rock salt magnesium selenide (space group Fm-3m), Re substitutional on Mg, substituted fraction x = 1/16
functional: PET-OMat-S (machine-learned potential)
substitution energy: 5.24 eV

Sn3AsTe2 (space group C2/m)
functional: GGA-PBEsol
volume: 28.2 Å³ per atom

Ca3IrAl3Si2, (10-10)-oriented film, thickness ≈ 12 Å, indices referred to the ordered cell
functional: HSE
work function: 2.96 eV

Sr4Al3In (space group Pm)
functional: GGA-PBEsol
highest zone-centre vibration of the computed cell: 367.1 cm⁻¹

LaAg2Sn2 (space group I4/mmm)
functional: GGA-PBEsol
lowest optical phonon at the zone centre (negative if imaginary): 15.19 cm⁻¹

tetragonal lead titanium oxide (space group P4mm), Ru substitutional on Pb, substituted fraction x = 1/8
functional: WC
calculated gap between filled and empty levels: 0.534 eV

PdHgRh2O6 (space group Cmmm), P substituting for O (2-fold site), 1 in 18
functional: HSE
density of states within about 0.4 eV of the Fermi level: 0.389 states/eV per atom

ZnNbF6 (space group R-3), (11-20) surface, 10.5 Å film
functional: HSE
electron affinity: 4.14 eV

Pb4Cd2Te3Se3 (space group C2)
functional: HSE
hole mass (harmonic mean over directions): 0.314 m_e

Sb2Se2Te (space group R3m), As substitutional on Sb (next to 3 Se and 3 Te), substituted fraction x = 1/14
functional: HSE06+D3(BJ)
remark: doubtful: it includes the strain energy of another functional's geometry
substitution energy: 0.40 eV

(110) La2AgCu surface (space group P4/mmm), 13.1 Å thick film
functional: r²SCAN
surface energy: 0.83 J/m²

Cd4MgHgZn2Te8 (space group Imm2)
functional: HSE
mean distance from Mg to its 4 nearest neighbours: 2.776 Å

Mg2Rh5B2Ge (space group P4/mbm)
functional: r²SCAN+SOC
density of states within about 0.4 eV of the Fermi level: 0.211 states/eV per atom

Au3Ag2In (space group Pmmn), neutral In-on-Ag antisite defect, vs. pure elements, 24 atoms/cell
functional: r²SCAN
defect formation energy: 0.16 eV

(001) SrZnCl4 surface (space group I4_1/a), 7.1 Å thick film
functional: GGA-PBEsol
electron affinity: 3.02 eV

radium oxide (RaO) (space group P6_3/mmc), (11-20) surface, 11.6 Å thick film
functional: r²SCAN+SOC
electron affinity: 0.75 eV

SnZnSSe (space group P3m1)
functional: r²SCAN+rVV10
energy of formation: -0.58 eV per atom

Ta5V2C7 (space group R-3m), P substituting for C (site 4 of 4), 14.3% P
functional: rev-vdW-DF2
density of states within about 0.4 eV of the Fermi level: 0.447 states/eV per atom

(100) LaPdGa2Si surface (space group Imm2), 8.4 Å thick film
functional: GGA-PBEsol
surface energy: 1.30 J/m²

cinnabar cadmium(II) telluride (space group P3_121), Ru substitutional on Cd, substituted fraction x = 1/12
functional: WC
net spin moment of the cell: 1.963 μB
largest spin moment on one atom: 1.384 μB

sodium monophosphide (NaP), (001)-oriented film, t ≈ 10 Å, outermost Na atoms replaced with K
functional: HSEsol
ionization potential: 1.97 eV

(100) ZrGaSe surface (space group P4/nmm), 7.3 Å thick film
functional: r²SCAN
surface energy: 1.37 J/m²

Mn7Fe9 (space group Pm-3m)
functional: r²SCAN
remark: doubtful
density of states within about 0.4 eV of the Fermi level: 1.162 states/eV per atom
spin polarisation near the Fermi level: -7.81 %
largest spin moment on one atom: 3.471 μB

TaFeTe2 (space group P3m1), free-standing 2D crystal, number of layers: 2
functional: r²SCAN+D3(BJ)
density of states within about 0.2 eV of the Fermi level: 0.209 states/eV per atom
spin polarisation near the Fermi level: -91.90 %
largest spin moment on one atom: 1.477 μB

(001) HT-TiPtGe surface (space group Pnma), 15.0 Å thick film
functional: MACE-MPA-0 (machine-learned potential)
surface energy: 1.75 J/m²

BaZn2AlGa4 (space group Immm)
functional: PET-MAD-S 1.6 (machine-learned potential)
shear modulus (Hill average): 27.93 GPa
Young's modulus (Hill average): 71.61 GPa
highest zone-centre vibration of the computed cell: 317.6 cm⁻¹
Poisson's ratio (Hill average): 0.282
longitudinal speed of sound in a polycrystal: 3.934 km/s
transverse speed of sound in a polycrystal: 2.169 km/s

Ca2MnTaO6 (space group P2_1/m)
functional: r²SCAN
net moment: 0.40 μB per atom

Mg5Y (space group P4/mmm), (101) surface, 16.7 Å film
functional: r²SCAN+D3(BJ)
calculated band gap: 0.00 eV

Ti5Rh4Pd (space group P4/mmm)
functional: PET-MAD-S 1.6 (machine-learned potential)
shear modulus (Hill average): 37.35 GPa
Young's modulus (Hill average): 103.9 GPa
elastic constant C11: 198.1 GPa
elastic constant C12: 126.2 GPa
elastic constant C13: 143.9 GPa
elastic constant C33: 216.2 GPa

CaMn4Ge6 (space group I-42m)
functional: MACE-MPA-0 (machine-learned potential)
volume: 16.2 Å³ per atom

(010) Cd5S3SeTe surface (space group Imm2), 4.3 Å thick film
functional: HISS
ionization potential: 5.99 eV

Pb2TiSnO6 (space group R3), Bi substitutional on Pb (site 2 of 2), substituted fraction x = 1/8
functional: r²SCAN+rVV10
remark: doubtful: it includes the strain energy of another functional's geometry
substitution energy: 1.75 eV